Calculated properties

According to DFT (r2SCAN), tantalum monoxide (TaO) [No. 221] has a mean on-site interatomic force constant (IFC) for Ta of 262 N/m and a mean on-site interatomic force constant (IFC) for O of 224 N/m. According to DFT (r2SCAN), RbEr$_2$Cu$_3$S$_5$ [No. 63] has a mean on-site interatomic force constant (IFC) for Rb of 38 N/m, a mean on-site interatomic force constant (IFC) for Er of 142 N/m, a mean on-site interatomic force constant (IFC) for Cu of 49 N/m and a mean on-site interatomic force constant (IFC) for S of 123 N/m. According to DFT (r2SCAN), MgCd2S3 [Cmc21] has a mean on-site interatomic force constant (IFC) for Mg of 111 N/m, a mean on-site interatomic force constant (IFC) for Cd of 95 N/m and a mean on-site interatomic force constant (IFC) for S of 125 N/m. At the DFT (r2SCAN) level, potassium hexafluorotechnetate(IV) (K$_2$TcF$_6$) [No. 164] shows a mean on-site interatomic force constant (IFC) for K of 32 N/m, a mean on-site interatomic force constant (IFC) for Tc of 678 N/m and a mean on-site interatomic force constant (IFC) for F of 130 N/m. According to DFT (r2SCAN), CuCdVO$_4$ [No. 63] has a mean on-site interatomic force constant (IFC) for Cu of 98 N/m, a mean on-site interatomic force constant (IFC) for Cd of 132 N/m, a mean on-site interatomic force constant (IFC) for V of 690 N/m and a mean on-site interatomic force constant (IFC) for O of 214 N/m. According to r2SCAN+rVV10, K3AsS3 [P213] has a mean on-site interatomic force constant (IFC) for K of 35 N/m, a mean on-site interatomic force constant (IFC) for As of 189 N/m and a mean on-site interatomic force constant (IFC) for S of 91 N/m. According to DFT (r2SCAN), α-Hf2O(PO4)2 [C2/m] has a mean on-site interatomic force constant (IFC) for Hf of 411 N/m, a mean on-site interatomic force constant (IFC) for P of 1025 N/m and a mean on-site interatomic force constant (IFC) for O of 351 N/m. According to DFT (r2SCAN), half-Heusler HfRhSb has a mean on-site interatomic force constant (IFC) for Hf of 192 N/m, a mean on-site interatomic force constant (IFC) for Rh of 193 N/m and a mean on-site interatomic force constant (IFC) for Sb of 185 N/m. At the DFT (r2SCAN) level, Ga7S10 [R32] shows a mean on-site interatomic force constant (IFC) for Ga of 180 N/m and a mean on-site interatomic force constant (IFC) for S of 151 N/m. According to r2SCAN+rVV10, rocksalt rubidium hydride [No. 225] has a mean on-site interatomic force constant (IFC) for Rb of 25 N/m and a mean on-site interatomic force constant (IFC) for H of 20 N/m. According to DFT (r2SCAN), K$_2$Zn$_3$(SeO$_3$)$_4$ [No. 15] has a mean on-site interatomic force constant (IFC) for K of 38 N/m, a mean on-site interatomic force constant (IFC) for Zn of 166 N/m, a mean on-site interatomic force constant (IFC) for Se of 560 N/m and a mean on-site interatomic force constant (IFC) for O of 228 N/m. According to r2SCAN+U, Na$_3$Li$_3$Fe$_2$F$_{12}$ fluoride garnet has a mean on-site interatomic force constant (IFC) for Na of 43 N/m, a mean on-site interatomic force constant (IFC) for Li of 92 N/m, a mean on-site interatomic force constant (IFC) for Fe of 358 N/m and a mean on-site interatomic force constant (IFC) for F of 111 N/m. According to DFT (r2SCAN), AgScF4 [P21/c] has a mean on-site interatomic force constant (IFC) for Ag of 60 N/m, a mean on-site interatomic force constant (IFC) for Sc of 303 N/m and a mean on-site interatomic force constant (IFC) for F of 102 N/m. At the DFT (r2SCAN) level, Cs2LiLa(BO3)2 [Pbcm] shows a mean on-site interatomic force constant (IFC) for Cs of 47 N/m, a mean on-site interatomic force constant (IFC) for Li of 86 N/m, a mean on-site interatomic force constant (IFC) for La of 194 N/m, a mean on-site interatomic force constant (IFC) for B of 616 N/m and a mean on-site interatomic force constant (IFC) for O of 282 N/m. At the DFT (r2SCAN) level, La$_2$B$_4$O$_9$ [No. 2] shows a mean on-site interatomic force constant (IFC) for La of 207 N/m, a mean on-site interatomic force constant (IFC) for B of 515 N/m and a mean on-site interatomic force constant (IFC) for O of 347 N/m. At the r2SCAN+U level, perovskite cerium scandate shows a mean on-site interatomic force constant (IFC) for Ce of 182 N/m, a mean on-site interatomic force constant (IFC) for Sc of 260 N/m and a mean on-site interatomic force constant (IFC) for O of 152 N/m. According to r2SCAN+rVV10, calcioaravaipaite (Ca$_2$PbAlF$_9$) has a mean on-site interatomic force constant (IFC) for Ca of 156 N/m, a mean on-site interatomic force constant (IFC) for Pb of 98 N/m, a mean on-site interatomic force constant (IFC) for Al of 397 N/m and a mean on-site interatomic force constant (IFC) for F of 119 N/m. At the r2SCAN+U level, CrZrSnO6 [P42nm] shows a mean on-site interatomic force constant (IFC) for Cr of 371 N/m, a mean on-site interatomic force constant (IFC) for Zr of 292 N/m, a mean on-site interatomic force constant (IFC) for Sn of 376 N/m and a mean on-site interatomic force constant (IFC) for O of 209 N/m. At the r2SCAN+rVV10 level, chromyl fluoride (CrO$_2$F$_2$) [No. 14] shows a mean on-site interatomic force constant (IFC) for Cr of 898 N/m, a mean on-site interatomic force constant (IFC) for O of 335 N/m and a mean on-site interatomic force constant (IFC) for F of 167 N/m. At the r2SCAN+rVV10 level, NH$_4$I phase III shows a mean on-site interatomic force constant (IFC) for N of 994 N/m, a mean on-site interatomic force constant (IFC) for H of 248 N/m and a mean on-site interatomic force constant (IFC) for I of 33 N/m. According to r2SCAN+rVV10, La3AgSnSe7 [P63] has a mean on-site interatomic force constant (IFC) for Ag of 83 N/m, a mean on-site interatomic force constant (IFC) for La of 95 N/m, a mean on-site interatomic force constant (IFC) for Sn of 203 N/m and a mean on-site interatomic force constant (IFC) for Se of 100 N/m. At the DFT (r2SCAN) level, SrPtRuO6 [P312] shows a mean on-site interatomic force constant (IFC) for Sr of 80 N/m, a mean on-site interatomic force constant (IFC) for Pt of 620 N/m, a mean on-site interatomic force constant (IFC) for Ru of 486 N/m and a mean on-site interatomic force constant (IFC) for O of 196 N/m. According to r2SCAN+rVV10, Ga₂TeSeS [Cc, #9] has a mean on-site interatomic force constant (IFC) for Ga of 156 N/m, a mean on-site interatomic force constant (IFC) for Te of 128 N/m, a mean on-site interatomic force constant (IFC) for Se of 127 N/m and a mean on-site interatomic force constant (IFC) for S of 138 N/m. At the DFT (r2SCAN) level, LiCa3OsO6 [R-3c] shows a mean on-site interatomic force constant (IFC) for Li of 40 N/m, a mean on-site interatomic force constant (IFC) for Ca of 126 N/m, a mean on-site interatomic force constant (IFC) for Os of 695 N/m and a mean on-site interatomic force constant (IFC) for O of 184 N/m.